Computed values

Crystal	Case	Method	Remark	Result
N interstitial at the Σ3 (111)[11̄0] symmetric tilt grain boundary of CsCl-type NiAl	solute coverage 1.76 atoms/nm²	r²SCAN + Landauer transport	this method missed its lab check on pure metals' clean boundaries; may not be converged	additional specific resistance due to the solute 0.151 fΩ m²; RA product 0.851 fΩ m²; ⟨R⟩, average electron reflection probability 47.9 %; area-normalised Landauer conductance, G/A 0.5630 ×10¹⁵ S/m²
O at an asymmetric GB (Σ75, misorientation angle 52.2°, planes (3 4̄ 0)/(2 1̄1 10)) in W (bcc)	minimum-energy arrangement found, solute density 2.66 atoms nm⁻²	LAK + Landauer transport	the same calculation in r2SCAN missed its lab check on pure metals' clean boundaries; the solute changed the boundary's structure; a lower structure may exist	additional specific resistance due to the solute 0.090 fΩ m²; RA product 2.09 fΩ m²; average reflection probability R for electrons incident from the (3 4̄ 0) grain 59.8 %; average reflection probability R for electrons incident from the (2 1̄1 10) grain 59.6 %; area-normalised Landauer conductance, G/A 0.2854 ×10¹⁵ S/m²
MoSi₂ (C11b structure) with Mo replaced by Ti at the (112)[11̄0] STGB	solute coverage 1.22 atoms/nm²	PBEsol + Landauer transport	the same calculation in r2SCAN missed its lab check on pure metals' clean boundaries; may not be converged; sensitive to the cell, as the crystal has few channels	additional specific resistance due to the solute 14.5 fΩ m²; RA product 28.2 fΩ m²; ⟨R⟩, average electron reflection probability 80.3 %; area-normalised Landauer conductance, G/A 0.02848 ×10¹⁵ S/m²
Ag at the Σ7(321)[1̄11] symmetric tilt GB in fcc Cu	substituted for Cu, areal solute concentration 4.18 atoms/nm²	LAK + Landauer transport	the same calculation in r2SCAN missed its lab check on pure metals' clean boundaries; the solute changed the boundary's structure; may not be converged	additional specific resistance due to the solute 0.031 fΩ m²; RA product 0.193 fΩ m²; ⟨R⟩, average electron reflection probability 18.1 %; area-normalised Landauer conductance, G/A 0.9356 ×10¹⁵ S/m²
Cl at the Σ7(321)[1̄11] symmetric tilt GB in fcc Rh	substituted for Rh, areal solute concentration 1.23 atoms/nm²	LAK + Landauer transport	the same calculation in r2SCAN missed its lab check on pure metals' clean boundaries; may not be converged	additional specific resistance due to the solute 0.022 fΩ m²; RA product 0.516 fΩ m²; ⟨R⟩, average electron reflection probability 54.6 %; area-normalised Landauer conductance, G/A 1.057 ×10¹⁵ S/m²
N atom occupying a grain-boundary interstice in hcp Ru, asymmetric 70° boundary, (10 6̄ 4̄ 1)/(8 6̄ 2̄ 9̄)	130 sites prescreened with a machine-learned potential, this one at rank 1 from the most stable, 0.99 solute atoms per square nanometre	PBEsol + Landauer transport	the same calculation in r2SCAN missed its lab check on pure metals' clean boundaries	additional specific resistance due to the solute -0.028 fΩ m²; RA product 0.734 fΩ m²; average reflection probability R for electrons incident from the (10 6̄ 4̄ 1) grain 50.6 %; average reflection probability R for electrons incident from the (8 6̄ 2̄ 9̄) grain 56.5 %; area-normalised Landauer conductance, G/A 0.7295 ×10¹⁵ S/m²
Ta-doped Σ5 (210)[001] symmetric tilt grain boundary in bcc Mo	substituted for Mo, areal solute concentration 1.13 atoms/nm²	PBEsol + Landauer transport	the same calculation in r2SCAN missed its lab check on pure metals' clean boundaries; may not be converged	additional specific resistance due to the solute -0.002 fΩ m²; RA product 0.906 fΩ m²; ⟨R⟩, average electron reflection probability 53.1 %; area-normalised Landauer conductance, G/A 0.5868 ×10¹⁵ S/m²
RuAl (CsCl prototype) with Al replaced by S at the Σ5 [001](210) STGB	solute coverage 2.51 atoms/nm²	PBEsol + Landauer transport	the same calculation in r2SCAN missed its lab check on pure metals' clean boundaries; may not be converged	additional specific resistance due to the solute 0.66 fΩ m²; RA product 2.36 fΩ m²; ⟨R⟩, average electron reflection probability 76.0 %; area-normalised Landauer conductance, G/A 0.3220 ×10¹⁵ S/m²
H at the Σ5 (310)[001] symmetric tilt grain boundary in fcc Ir	interstitial, 1.07 solute atoms per nm²	r²SCAN + Landauer transport	this method missed its lab check on pure metals' clean boundaries; may not be converged	additional specific resistance due to the solute 0.006 fΩ m²; RA product 0.795 fΩ m²; ⟨R⟩, average electron reflection probability 61.9 %; area-normalised Landauer conductance, G/A 0.7787 ×10¹⁵ S/m²